Calculated properties

formula	functional	remark	surface reaction energy ΔE, each adsorbate in its own cell [eV]
H-transfer step from adsorbed CH3CCH to the Ru(10-15) surface, CH3CCH* → CH3CC* + H*	r²SCAN+rVV10//rev-vdW-DF2	not checked against measurements	-0.58
O-transfer step from adsorbed HCHO to the Mo(321) surface, HCHO* → CH2* + O*	rev-vdW-DF2	not checked against measurements	-1.31